## Ca2Co2SnSi in P21/m, 2 + 2 superlattice
PBEsol+SOC results
near-Fermi-level density of states (DOS, window half-width ≈ 0.4 eV): 0.776 states/eV per atom

## GaPtBaGe$_{2}$ in I4mm
HSE06 hybrid DFT results
near-Fermi-level density of states (DOS, window half-width ≈ 0.4 eV): 0.271 states/eV per atom